Simulation summary

| compound | symmetry | case | functional | remark | result |
|---|---|---|---|---|---|
| non-crystalline In–Ga–Zn oxide with [In]:[Ga]:[Zn] = 5:1:6 | - | O atom (bonded to 2 In and 1 Ga; 3.18 Å from the defect) at an O vacancy holding one H (charge -1; as H on metal; the missing O was bonded to 1 In, 1 Ga and 1 Zn; nearest metals In at 1.7 Å, In at 2.0 Å, In at 2.3 Å, Zn at 2.3 Å and Zn at 3.7 Å) | LAK on r2SCAN geometries | such values missed their lab check; a learned potential made the glass; the structure isn't a minimum in HSE06; metals trap two of the electrons, and in HSE06 such forms are almost never as stable as charge +1 | oxygen-17 quadrupolar coupling C_Q 3.46 MHz |
| non-crystalline In–Ga–Zn oxide with [In]:[Ga]:[Zn] = 3:1:1 | - | O atom (bonded to 3 In and 1 Zn; 3.61 Å from the defect) at an O vacancy (charge 0; the missing O was bonded to 1 In and 3 Zn; nearest metals In at 1.2 Å, Zn at 2.0 Å, Zn at 2.4 Å, Zn at 2.8 Å and Zn at 3.3 Å) | r²SCAN | such values missed their lab check; a learned potential made the glass | oxygen-17 quadrupolar coupling C_Q 2.70 MHz; η (EFG) 0.45 |
| gaseous MoH2Cl3⁻ | - | triplet, anion of: trichlorodihydridomolybdenum | ωB97X-D3(BJ) | - | ZPE 0.463 eV; harmonic wavenumber of the lowest-frequency vibration 40 cm⁻¹; highest harmonic frequency 2023 cm⁻¹ |
| Te-substituted anatase TiO2 (1 Te on Ti sites per 8 formula units) | - | stress-free, space group Cm, the ideal anatase cell's axes a ≤ b | PBEsol on r2SCAN+rVV10 geometries | not checked against measurements | mean Z*_aa(O) -3.24 e; average Z*_bb(O) -3.11 e; mean O Born charge Z* parallel to the c axis -2.84 e |
| gas-phase DEA reaction GeF3I + e⁻ → GeF3⁻ + I | - | - | PBE0-D3(BJ)//ωB97X-D3(BJ) | not checked against measurements | E_th (thermochemical, 0 K) -0.93 eV |
| amorphous InGaZnO4 (cooled at 270 K/ps) | - | In atom (bonded to 5 O; 3.78 Å from the defect) at an O vacancy holding two H (charge +2; as one H on metal and a hydroxyl; the missing O was bonded to 1 In, 1 Ga and 2 Zn; nearest metals Ga at 1.8 Å, Zn at 2.1 Å, In at 2.3 Å, Zn at 2.5 Å and Zn at 3.3 Å) | LAK on r2SCAN geometries | such values missed their lab check, which had only other elements; a learned potential made the glass | ¹¹⁵In C_Q -189 MHz |
| HCl adsorbed on the hydroxylated α-Al2O3 (0001) surface (15.3 bridging OH nm⁻²) | - | coverage 0.73 per nm², reacted: split into Cl (unbound) and H (on O), 1 Cl-H bond opened | ωB97M-V//r2SCAN+rVV10 | not checked against measurements; other products may be lower | reactive adsorption energy relative to the gas-phase molecule (negative = exothermic) -0.92 eV |
| the gas-phase dissociative electron attachment e⁻ + HNO → NH + O⁻ | - | - | PBE0-D3(BJ)//ωB97X-D3(BJ) | not checked against measurements | E_th (thermochemical, 0 K) 3.55 eV |
| 4H-SiC | P63mc | Co on Si's site, 4H polytype, charge 0, spin 1/2, on the hexagonal site of Si, about Cs symmetry, nucleus: Co with 4 C at 1.92 to 1.96 Å, part of the defect and with the most spin | r2SCAN on HSE06 geometries | not checked against measurements; may be spin-contaminated | ⁵⁹Co nuclear quadrupole coupling constant -103 MHz |
| a-Ta2O5 slab with 4.7 surface OH per nm² | - | reaction MoF6 → MoF5* + F* (with one of the surface's O pulled off it and onto the Mo in the product's settled form), 1.27 nm² cell | r2SCAN+rVV10 | this method missed its lab check on barriers; includes a surface proton's move; one patch of a glass that a learned potential made; the slab has a lower form | surface reaction barrier starting from the adsorbed state 0.60 eV |
| bare, unpassivated (10-10) AlN | - | surface Al atom (bonded to 3 N, and to N of the adsorbate; level with the adsorbate-free surface's top heavy atom; one of 2 alike) beside intact adsorbed SiMe2(NMe2)2, coverage 1.08 per nm² | r2SCAN ΔSCF on r2SCAN+rVV10 geometries | its lab check passed, but had no case like this; its calibration, in a metal, may not carry over; at best metastable, as a reacted form is lower | BE(Al 2p3/2) relative to E_vac of the surface prior to adsorption (single-line experimental calibration) 77.99 eV |
| gaseous Ag(NMe2) | - | - | PBE0-D3(BJ) | - | μ 2.73 D; ε_HOMO -5.14 eV; calculated E_gap (HOMO-LUMO) 2.78 eV; ZPE 210.8 kJ/mol; S⦵(298 K) 322 J/(mol K); harmonic ν̃ of the most intense IR band 2927 cm⁻¹ |
| bare Mo(110) | - | bis(tert-butylimido)bis(dimethylamido)molybdenum adsorbed on a full inhibitor layer of 3-hexyne (bound by hexyne → C6H9* + ½ H2; 3.3 per nm²), 1.54 nm² cell, gas at 10 Pa | transition-state theory on r2SCAN+rVV10 | not checked against measurements; with estimated vibrations | log10 of the equilibrium site occupancy (fraction of sites) by the intact molecule at 250 °C, neglecting reactions -9.0 |
| monoclinic ZrO2 | - | Os_Zr defect, net spin 2 μB at charge 0 and 1 μB at charge -1 | r²SCAN | this method missed its lab check | E(0/−) - E_VBM 2.88 eV; E_CBM - E(0/−) 1.27 eV |
| clean Ge-terminated Si(001)-(2×1) | - | reaction GeH4(g) → GeH3* + H* (dissociative adsorption) at the two atoms of one dimer (bare Ge and bare Ge), 2.36 nm² cell | RPBE//r2SCAN+rVV10 | r2SCAN+rVV10 missed its lab check on barriers | barrier height referenced to the adsorbed state 0.71 eV; transition state energy with respect to the isolated reactants 0.74 eV; reverse barrier height E_b,rev 1.77 eV; E_a,overall (largest energy increase from any state to a later one) 0.74 eV |
| aqueous-phase water attack that breaks the Si-O bond of the Si oxynitride model cluster Si(OSiH3)2(NH2)-OSiH3 | - | 3 further explicit waters, in pure water, associative path | r2SCAN-D4/SMD//B3LYP-D4 | this method missed its lab check; the change with temperature is unreliable | lg(k/s⁻¹) per bond from Eyring theory in pure H2O at 80 °C 1.6; lg(k/s⁻¹) per bond from Eyring theory in pure H2O at 160 °C 1.6 |
| the gas-phase reaction B(NMe2)2 → B(NMe2) + NMe2 | - | - | PBE0-D3(BJ) | - | R(B-N_LG) in the reactant, LG = leaving group 1.402 Å; cumulative Wiberg-Mayer bond order of the leaving ligand to the remaining fragment 1.27; relaxed bond force constant k_relaxed for the bond that dissociates 597 N/m; net Bader charge on the leaving group in the reactant -0.77 e; electronic dissociation energy to frozen fragments 363 kJ/mol |
| product complex of the gas-phase silylation Pt(acac)2 + Si2H6 → Pt(SiH3)(acac) + SiH3OC(CH3)(CHC(CH3)(O)) | - | singlet; acac: acetylacetonate | PW6B95-D3(BJ)//ωB97X-D3(BJ) | not checked against measurements | relative enthalpy ΔH at 298 K (isolated reactants taken as zero) -106.7 kJ/mol |
| polar orthorhombic (Pca21) Hf0.5Zr0.5O2 | - | clamped to the polar phase's (111) plane at +1% biaxial strain, in its own lowest orientation, one quasi-random Hf16Zr16O64 cell | DFT-LDA | not checked against measurements | calculated bandgap energy 4.02 eV |
| Mo vacancy in free-standing monolayer 2H-MoS2 under 2% biaxial tensile strain | - | - | HSE | not checked against measurements | zero-charge defect formation energy, bcc molybdenum metal reservoir 7.52 eV; formation energy at q = 0 under molybdenum-rich conditions 7.52 eV; formation energy at q = 0 under sulfur-rich conditions 4.64 eV |
| CsCl-type LiPb | - | r2SCAN structure | LAK + Boltzmann transport with a constant mean free path | the same calculation in r2SCAN missed its lab check; the lattice has imaginary phonons at 295 K in one or more functionals | ordinary R_H at 295 K (low-field limit, negative if electron-like) -0.063 ×10⁻¹⁰ m³/C |
| the gas-phase dissociation SnH3(NEt2) → SnH2(NEt2) + H | - | - | r2SCAN-D4//ωB97X-D3(BJ) | not checked against measurements | BDE(0 K) 2.81 eV |
| clean Pt(111) surface | - | one impact of a neutral 6.8 eV Xe atom, incident at 30° from the normal, on a line that passes 1.53 Å from Pt at the top and 1.72 Å from Pt at the top, slab at 0 K, depths below the host's highest atom, negative above it | r2SCAN molecular dynamics | one trajectory, not a mean | slab KE at t = 380.6 fs 1.98 eV |
| ScRh3C | Pm-3m, No. 221 | - | r2SCAN + Boltzmann transport with electron-phonon scattering | this method missed its lab check on Hall coefficients for a constant mean free path; its Fermi surface is small, so slight doping could change this greatly | ordinary R_H at 295 K (low-field limit, negative if electron-like) 225 ×10⁻¹⁰ m³/C; 295 K carrier Hall mobility (phonon scattering only) 270 cm²/(V s) |